Computed values

compound	space group	method	formation energy [eV per atom]
tetragonal NaFeTaO₄	P4₃22, no. 95	PBE+U	-2.58